rev-vdW-DF2 gives the reaction CH3Br* → CH3* + Br* on Sc/Si-terminated ScSi(010) (axes c < a < b) a length of the breaking C-Br bond in the transition state of 2.29 Å, a TS imaginary mode frequency with a frozen slab (absolute value) of 243 cm⁻¹ and a Bader charge on the adsorbate in the transition state (net) of -0.46 e.